DFT results

## AbBcBbA BcCaCcB-stacked bilayer WSi2N4 with parallel layer orientation, out-of-plane pressure of 8 GPa, stacking labeled bottom to top, anions in uppercase
optB86b-vdW results
remark: not checked against measurements
interlayer spacing d (between the facing atomic planes): 2.575 Å
Δφ (electrostatic potential in vacuum, above minus below): 369.0 mV
rigid-layer shear mode frequency: 26.9 cm⁻¹
layer-breathing phonon frequency with the layers treated as rigid: 52.5 cm⁻¹
difference in mean electrostatic potential at the atomic sites (upper layer minus lower): 360.1 mV